{"formula": "Mo₄V", "sg": "R3̄m, No. 166", "xc": "r2SCAN meta-GGA", "bare intraband plasma frequency ħω_p [eV]": 7.15, "minimum unscreened plasma energy over polarizations [eV]": 7.07, "lowest plasmon energy ħω_pl [eV]": 11.12, "localised surface plasmon Q factor (−ε1/ε2) for 633 nm light": 0.02, "fraction of incident sunlight absorbed by an opaque specimen [%]": 34, "luminous transmittance of a 10 nm thick film [%]": 14}